orthorhombic Ca₃Se₂S (Immm) by r²SCAN → density ρ 3.42 g/cm3, decomposition energy (negative if stable) 8 meV atom⁻¹, cohesive energy 4.74 eV per atom
rhombohedral intermetallic Li₃Cu₃Al₂ (R3m) by r²SCAN → density ρ 4.25 g/cm3, decomposition energy (negative if stable) 4 meV atom⁻¹, cohesive energy 3.14 eV per atom, total density of states (TDOS) at EF 0.29 per eV per atom
orthorhombic intermetallic Sr₃CuAg₂ (Pnma) by r²SCAN+rVV10 → density ρ 4.96 g/cm3, decomposition energy (negative if stable) 25 meV atom⁻¹, cohesive energy 2.88 eV per atom, total density of states (TDOS) at EF 0.48 per eV per atom
Rb3AgPb4 (Pmmn) by r²SCAN → density ρ 5.91 g/cm3, decomposition energy (negative if stable) -10 meV atom⁻¹, cohesive energy 2.35 eV per atom
tetragonal Be₂Tm₂GeO₇ (P4̄2₁m) by r²SCAN → density ρ 7.08 g/cm3, decomposition energy (negative if stable) 9 meV atom⁻¹
cubic NiBeP (nickel beryllium phosphide) (F4̄3m) by r²SCAN → density ρ 4.87 g/cm3, decomposition energy (negative if stable) 8 meV atom⁻¹, cohesive energy 4.39 eV per atom, total density of states (TDOS) at EF 0.32 per eV per atom
Lu2Ir5B4 (Fmmm) by r²SCAN → density ρ 15.16 g/cm3, decomposition energy (negative if stable) 0 meV atom⁻¹, cohesive energy 7.06 eV per atom, total density of states (TDOS) at EF 0.28 per eV per atom
orthorhombic BiZr₄Te₃ (bismuth zirconium telluride) (Pmmn) by r²SCAN → density ρ 7.41 g/cm3, decomposition energy (negative if stable) 13 meV atom⁻¹, cohesive energy 4.87 eV per atom, total density of states (TDOS) at EF 0.59 per eV per atom
hexagonal TiS (titanium sulfide) (P6̄m2) by LDA → density ρ 4.75 g/cm3, decomposition energy (negative if stable) -172 meV atom⁻¹, total density of states (TDOS) at EF 0.16 per eV per atom [experiment: TiS (P63/mmc): density = 4.46 g/cm³]
monoclinic Sc₆SbS₅ (C2/m) by r²SCAN → density ρ 4.03 g/cm3, decomposition energy (negative if stable) 66 meV atom⁻¹, cohesive energy 5.35 eV per atom, total density of states (TDOS) at EF 0.48 per eV per atom
orthorhombic intermetallic Ta₄NbRe₃ (Pmmm) by revTPSS → density ρ 17.55 g/cm3, total density of states (TDOS) at EF 0.40 per eV per atom
monoclinic Bi₃LaO₄Br₄ (C2/m) by r²SCAN+rVV10 → density ρ 7.53 g/cm3, decomposition energy (negative if stable) -2 meV atom⁻¹, cohesive energy 4.24 eV per atom
monoclinic KMnO₂ (potassium manganese oxide) (C2/m) by r²SCAN+U → density ρ 3.99 g/cm3, decomposition energy (negative if stable) 26 meV atom⁻¹
cubic V₆MnSi (vanadium manganese silicide) (Pm3̄) by r²SCAN → density ρ 6.29 g/cm3, decomposition energy (negative if stable) 30 meV atom⁻¹, cohesive energy 4.78 eV per atom, total density of states (TDOS) at EF 0.68 per eV per atom
LaNiO3 (R-3c) by r²SCAN → density ρ 7.24 g/cm3, decomposition energy (negative if stable) -65 meV atom⁻¹, cohesive energy 5.91 eV per atom, total density of states (TDOS) at EF 0.12 per eV per atom [experiment: density = 7.219 g/cm³ (rhombohedral)]
cubic GaZr₃₁N₃₂ (gallium zirconium nitride) (Pm3̄m) by r²SCAN → density ρ 7.24 g/cm3, decomposition energy (negative if stable) 47 meV atom⁻¹, cohesive energy 7.06 eV per atom, total density of states (TDOS) at EF 0.30 per eV per atom